AlTaO4 (space group C2/m), (110) surface, 3.6 Å film | DFT-LDA | calculated E_gap: 4.01 eV